Calculated properties

Calculations on β-GaS with AMSET without the carriers' screening of phonons (r2SCAN's bands fitted to HSE06's, with spin-orbit coupling) yield a ratio of POP to total scattering rate for holes in the pristine crystal at T = 600 K of 85 %, a thermoelectric power factor (PF) anisotropy ratio, best/worst axis, with hole doping optimized for the best axis (AMSET, T = 600 K) of 4.7, a maximum p-type power factor along the best axis at 600 K from AMSET of 14.6 μW/(cm K²), a σ (p = 10¹⁹ cm⁻³, 600 K, AMSET) of 27 S/cm and a μh (p = 10¹⁹ cm⁻³, 600 K, AMSET) of 17 cm² V⁻¹ s⁻¹.

Calculations on monoclinic Mg₇Ag₂ (C2/m, monoclinic) with r2SCAN yield a volume of 19.9 Å3/atom.

With Boltzmann equation in r2SCAN, we obtain for monoclinic Li₂ZnGeO₄ (Pc, monoclinic) a relative coherence contribution to the lattice thermal conductivity at 300 K (BTE, r2SCAN) of 1.69 %, an anisotropy factor κ_lat(max)/κ_lat(min) at T = 300 K from the BTE with the r2SCAN meta-GGA of 1.23, a r2SCAN BTE phonon thermal conductivity κph in the direction of poorest heat conduction at 300 K of 12.34 W m⁻¹ K⁻¹, an average phonon broadening relative to mode frequency at 300 K from the BTE with the r2SCAN functional of 1.09 %, an orientation-averaged phonon thermal conductivity at 300 K from r²SCAN Boltzmann transport calculations of 13.51 W m⁻¹ K⁻¹ and a mean phonon thermal conductivity κph at 300 K and 20 nm grain size calculated with the r2SCAN functional of 3.4 W m⁻¹ K⁻¹.

With r2SCAN, we obtain for tetragonal SrPd₄Sb₂ (P4₂/mnm, tetragonal) a ρ of 8.91 g/cm3, an energy above the convex hull of competing phases of 31 meV per atom, a cohesive energy (E_coh) of 4.00 eV atom⁻¹ and a density of states at the Fermi energy of 0.46 per eV per atom.

Calculations on ZnRh₂O₄ spinel with HSE06 yield a calculated bandgap energy of 2.90 eV. When it is measured, the band gap is 2.2 eV (spinel, approximate value).

Calculations on orthorhombic Hf₃AlO (Cmcm, orthorhombic) with r2SCAN yield a volume of 16.5 Å3/atom.

With HSE06, we obtain for monoclinic Ag₂NiF₆ (P2₁/c, monoclinic) a calculated Eg (direct) of 1.50 eV.

Calculations on B2 ZrZn with r2SCAN yield an E_form of -0.33 eV atom⁻¹.

With r2SCAN, we obtain for cubic Li₂CuGa (F-43m, cubic) an unscreened plasma frequency ωp from the r²SCAN functional of 7.98 eV, an electrical resistivity of a square nanowire 8 nm wide at 300 K (r2SCAN) of 17.2 μΩ cm, a Ziman resistivity ρe-ph at T = 77 K (r²SCAN) of 1.02 μΩ cm, an electron transport lifetime τtr at 300 K (Drude model, r2SCAN) of 10.9 fs, a temperature coefficient of resistivity (TCR) due to electron-phonon scattering at 300 K, calculated with r2SCAN of 0.380 % per K and a r2SCAN electrical resistivity anisotropy ratio (max/min) of 1.00.

With r2SCAN, we obtain for hexagonal Sn₆SiO₈ (P6₃mc, hexagonal) a ρ of 5.24 g/cm3, an energy above the convex hull of competing phases of 45 meV per atom and a cohesive energy (E_coh) of 4.81 eV atom⁻¹.

Calculations on monoclinic NaGaVO₄ (P2/c, monoclinic) with r2SCAN+U, with HSE06's ε∞ yield a maximum phonon frequency ω_max at Γ (with NAC) of 762 1/cm and a highest principal index of refraction of 2.10.

With r2SCAN+rVV10, we obtain for trigonal SrZn₂As₂ (P-3m1, trigonal) a magnetic moment of 0.00 μ_B/atom.